First-principles data

According to PBE, rhombohedral Ni3Fe in R-3m, No. 166 (+2% biaxial (0001) strain at constant perpendicular cell length) has a net magnetic moment μ of 1.1 μB/atom. In experiments on unstrained Fe0.25Ni0.75 (Pm-3m), the saturation moment per atom is 1.22 μB (single crystal, 300 K, atomically ordered, volume magnetization). At the r2SCAN level, Th2Fe17 in R-3m shows a net magnetic moment μ of 2.1 μB/atom. Experimentally, it has a saturation moment per atom of 1.57 μB (Th2Zn17 type, 0 K). According to PBE, monoclinic NaLiVO2 in Pm, No. 6 has a net magnetic moment μ of 0.0 μB/atom. At the PBEsol level, MnFeNi6 in P4/mmm (+2.4% biaxial strain in the (110) plane, other dimensions held) shows a net magnetic moment μ of 1.3 μB/atom. According to PBE, tetragonal CoRhNiAl3 in P4mm, No. 99 (at the lattice parameters of IrRhNiAl3) has a net magnetic moment μ of 0.1 μB/atom. According to revTPSS, Na5CoSO2 in P4/mmm (-1% biaxial strain in the (001) plane) has a net magnetic moment μ of 0.2 μB/atom. According to PBE+U, Ca5Cr2BiO10 in I4/mmm has a net magnetic moment μ of 0.0 μB/atom. At the PBE+U level, monoclinic Sr2Hg3Mn7O14 in C2/m, No. 12 shows a net magnetic moment μ of 1.0 μB/atom. According to LDA, a two-dimensional crystal of TiPSe3 (at the lattice parameters of TiPS3) (remark: doubtful) has a net magnetic moment μ of 0.1 μB/atom. At the LDA level, trigonal MnFeCo4Ni2 in P3m1, No. 156 shows a net magnetic moment μ of 1.0 μB/atom. At the PBE+rVV10L level, B2 MnNi (biaxial ε∥ = -1.2%, (110) plane) (remark: not the ground state) shows a net magnetic moment μ of 0.0 μB/atom. According to PBE+U, thortveitite-type cadmium pyrovanadate has a net magnetic moment μ of 0.0 μB/atom. According to revPBE, Ba3TaTi2O9 in P4/mmm has a net magnetic moment μ of 0.0 μB/atom. At the LDA level, trigonal Cu2ZnSnO4 in P-3m1, No. 164 (8 GPa) (remark: doubtful) shows a net magnetic moment μ of 0.1 μB/atom. At the PBEsol level, tetragonal ZrVTe8 in P422, No. 89 (-1% strain applied along the [110] axis) shows a net magnetic moment μ of 0.1 μB/atom. At the PBEsol level, Fe6Co5Ni in Pmmm (+3% shear strain between [010] and [100]) shows a net magnetic moment μ of 2.1 μB/atom.